{"formula": "α′-CoFe", "case": "Pb(Fe), 1 in every 16 substituted", "xc": "DFT-r2SCAN", "density of states within about 0.4 eV of the Fermi energy [states/eV per atom]": 0.413, "electron spin polarization in an energy window around EF [%]": -36.95, "net spin magnetisation per cell [μB]": 73.86, "highest spin magnetic moment among all atomic sites [μB]": 3.136}
{"formula": "Sc2GeN", "sg": "R-3m", "case": "neutral Sc vacancy, 28-atom cell", "xc": "DFT-PBEsol", "density of states within about 0.4 eV of the Fermi energy [states/eV per atom]": 0.332}